First-principles data

When Pt substituting for Cu in AgCu2PS4 [Pmn21] (1 in 8) is calculated with r2SCAN, the lattice parameter along the a axis is 7.725 Å, the lattice parameter b is 6.219 Å, the c-axis lattice parameter is 6.220 Å and the relative change in mean atomic volume is 1.107 %.
We ran r2SCAN on a vanadium substitutional on Ti (site 1 of 3) in Ti5Sn2 intermetallic [No. 12] (1 out of 20) and found that its ΔE_sub is -0.25 eV.
We ran PBEsol+DMFT on the v_F[0] defect (2-fold site) in VInSbF6 [No. 143] (27 atoms per supercell) and found that its largest local d moment surviving at long times in the paramagnet is 2.965 μB and its maximum short-time (τ = 0) d-shell moment is 3.008 μB.
When the (110) surface of VWPd4 [P4/mmm] (3.9 Å film) is calculated with PET-OMAD-S (machine-learned potential), the E_surf is 2.17 J/m².
We ran HSE06 on HfScNi2Al10 [I4/mmm] (remark: doubtful: it includes the strain energy of another functional's geometry) and found that its ΔE_mix vs. P4/mmm HfNiAl5 and P4/mmm ScNiAl5 is -0.705 meV atom⁻¹.
We ran AM05 on the In_Zn defect in lithium niobate-type ZnGeO3 (1 out of 8) and found that its theoretical largest gap near EF is 1.407 eV and its theoretical highest occupied to lowest unoccupied eigenvalue gap is 0.000 eV.
We ran r2SCAN+rVV10 on the Au_Cu defect in copper oxide (CuO) [No. 131] (1 out of 16) and found that its density of electronic states g(E) within roughly 0.4 eV on either side of the Fermi level is 0.555 states/eV per atom.
We ran HISS on Si substituting for Al (next to 6 Al, 2 Cu, 2 Ti and 2 W) in Ti2WCuAl8 [Amm2] (1 in 24) and found that its density of electronic states g(E) within roughly 0.4 eV on either side of the Fermi level is 0.322 states/eV per atom.
We ran PBEsol on Ca6Pt5Ag [Cmmm] and found that its formation enthalpy is -0.73 eV per atom.
When the Ag_Cu defect in platinum copper telluride (PtCuTe4) [No. 10] (1 out of 8) is calculated with HSE06, the density of electronic states g(E) within roughly 0.4 eV on either side of the Fermi level is 0.360 states/eV per atom.
When a neutral Pb vacancy (next to 2 S and 4 Se) in Pb5S2Se3 [Immm] (30-atom cell, from the pure elements) is calculated with r2SCAN, the E_f is 2.49 eV.
When the (010) surface of TaW [P-1] (10.5 Å film) is calculated with PBEsol, the workfunction is 4.23 eV.
We ran r2SCAN+D4 on the V_Na[0] defect in Na2BaSiSe4 [No. 121] (32 atoms per supercell, pure elements as reference) and found that its E_f is 3.09 eV.
We ran r2SCAN+D3(BJ) on a sheet of Zr3TaSe8 [C2/m] (1 layer) and found that its formation enthalpy is -1.29 eV per atom.
When the (100) surface of Ba3SiCl2 [Immm] (4.7 Å film) is calculated with PBEsol, the E_surf is 0.47 J/m².
We ran GAM on a (110)-oriented surface of AgCu2Al intermetallic [No. 99] (4.3 Å thick film) (remark: doubtful: it includes the strain energy of another functional's geometry) and found that its E_surf is 1.24 J/m².
We ran N12 on La2Zr2O5Te2 [No. 139] and found that its mh* (harmonic average over directions) is 0.523 m₀.
When the Ag_Sn defect in berndtite (SnS2) [No. 164] (1 out of 9) is calculated with rVV10, the net spin magnetisation per cell is 1 μB and the maximum site-projected spin moment is 0.163 μB.
We ran HSE06 on TiGe2 [P6222] and found that its theoretical band gap Eg is 0.00 eV. In the lab, TiGe2 (Fddd) shows a band gap of 0 eV (metallic, no gap).
When Sc3Hf3MnTe2 [P-62m] is calculated with r2SCAN+rVV10 (remark: doubtful), the mL (most magnetic element) is -0.034 μB.
We ran HSE06 on HfAuIn intermetallic [No. 63] and found that its theoretical band gap Eg is 0.00 eV.
We ran PET-OMAD-S (machine-learned potential) on InGa3Al4SbAs7 [No. 1] and found that its Hill-averaged shear modulus GH is 33.12 GPa, its polycrystalline Young's modulus (Hill) is 84.15 GPa, its highest Γ-point phonon frequency of the simulation cell is 358.0 cm-1, its ΔE_mix vs. C2 InGa3Al4As8 and C2 InGa3Al4Sb8 is 12.49 meV atom⁻¹, its Poisson's ratio (Voigt–Reuss–Hill average) is 0.270 and its Vickers hardness (empirical model) is 5.002 GPa.
We ran optB88-vdW on titanium molybdenum niobium telluride (TiMo2NbTe8) [No. 25] and found that its density of electronic states g(E) within roughly 0.4 eV on either side of the Fermi level is 0.656 states/eV per atom.
We ran HISS on the As_S[0] defect (site 2 of 2) in Sc4SiAsS2 [No. 10] (32 atoms per supercell) and found that its density of electronic states g(E) within roughly 0.4 eV on either side of the Fermi level is 0.174 states/eV per atom.
We ran r2SCAN+D3(BJ) on a neutral Rb vacancy in RbK2SbBr6 [R3] (40-atom cell) and found that its net spin magnetisation per cell is 1 μB and its maximum site-projected spin moment is 0.061 μB.
When a (101)-oriented surface of strontium titanium oxide (Sr3Ti2O6) [No. 139] (7.6 Å thick film) is calculated with AM05, the workfunction is 0.81 eV.
We ran WC on a (110)-oriented surface of Ta2AuAl intermetallic [No. 99] (8.0 Å thick film) and found that its density of electronic states g(E) within roughly 0.2 eV on either side of the Fermi level is 0.783 states/eV per atom.
We ran r2SCAN on the Zr_Mg[0] defect (site 4 of 5) in CaMg14Zr intermetallic [No. 123] (32 atoms per supercell, pure elements as reference) and found that its E_f is 0.19 eV.
When HfPt2Se4TeS [No. 1] is calculated with rev-vdW-DF2 (remark: doubtful: the cell and its end members may not have kept one structure), the ΔE_mix vs. Cm HfPt2Se4Te2 and Cm HfPt2Se4S2 is 5.753 meV atom⁻¹.
We ran PBEsol on Au4MgIn7 intermetallic [No. 227] (well-separated dopants) and found that its density of electronic states g(E) within roughly 0.4 eV on either side of the Fermi level is 0.327 states/eV per atom.
When Be2Zn4TeSe5 [No. 8] is calculated with PBEsol, the mh* (harmonic average over directions) is 0.292 m₀, the Hill-averaged shear modulus GH is 31.87 GPa, the polycrystalline Young's modulus (Hill) is 82.20 GPa, the highest Γ-point phonon frequency of the simulation cell is 497.8 cm-1, the ΔE_mix vs. P3m1 BeZn2Te3 and P3m1 BeZn2Se3 is 29.66 meV atom⁻¹ and the Poisson's ratio (Voigt–Reuss–Hill average) is 0.290.
We ran HSE06 on calcium chromium selenide (CaCr2Se4) [No. 10] and found that its theoretical largest gap near EF is 1.012 eV, its theoretical highest occupied to lowest unoccupied eigenvalue gap is 1.012 eV and its maximum site-projected spin moment is 3.184 μB.